DFT results

harmonic transition-state theory on RPBE//rev-vdW-DF2 gives decomposition of surface-bound Ru(CH$_{3}$C(CH$_{2}$)CHC(CH$_{2}$)CH$_{2}$) to adsorbed Ru and adsorbed CH$_{3}$C(CH$_{2}$)CHC(CH$_{2}$)CH$_{2}$ on ruthenium (10$\bar{1}$5) (remark: an earlier saddle may be higher; no saddle, and the path may rise further) a log10 of the forward rate constant in s⁻¹ (200 °C) of 5.0, a log10 of the forward rate constant in s⁻¹ (300 °C) of 6.3, a log10 of the forward rate constant in s⁻¹ (400 °C) of 7.2 and a log10 of the backward rate constant in s⁻¹ (300 °C, per site at unit coverages) of 5.6. harmonic transition-state theory on RPBE//rev-vdW-DF2 gives dissociation of adsorbed BF into B* and F* on Mo(110) at a B precoverage of 23.2 nm⁻² (A = 1.12 nm²) (remark: the barrier may be too high, as the path starts above the reactants' lowest state) a log10 of the forward rate constant in s⁻¹ (200 °C) of -3.2, a log10 of the forward rate constant in s⁻¹ (300 °C) of -0.5, a log10 of the forward rate constant in s⁻¹ (400 °C) of 1.5 and a log10 of the backward rate constant in s⁻¹ (300 °C, per site at unit coverages) of 0.2. harmonic transition-state theory on rev-vdW-DF2 gives breakdown of CCHCHCHCO already adsorbed on rhodium (211) into CHCHCHC* and CO* (remark: this method missed its lab check on barriers) a log10 of the forward rate constant in s⁻¹ (200 °C) of 6.3, a log10 of the forward rate constant in s⁻¹ (300 °C) of 7.6, a log10 of the forward rate constant in s⁻¹ (400 °C) of 8.6 and a log10 of the backward rate constant in s⁻¹ (300 °C, per site at unit coverages) of 1.0. harmonic transition-state theory on r2SCAN+rVV10//rev-vdW-DF2 predicts that ring opening of adsorbed cyclo[CCCH$_{2}$CHCCCHCH$_{2}$] to CCHCH$_{2}$CCCH$_{2}$CHC* on Ir(211) (remark: the same calculation in rev-vdW-DF2 missed its lab check on barriers) has a log10 of the forward rate constant in s⁻¹ (200 °C) of 4.2, a log10 of the forward rate constant in s⁻¹ (300 °C) of 5.8, a log10 of the forward rate constant in s⁻¹ (400 °C) of 7.0 and a log10 of the backward rate constant in s⁻¹ (300 °C) of 2.3.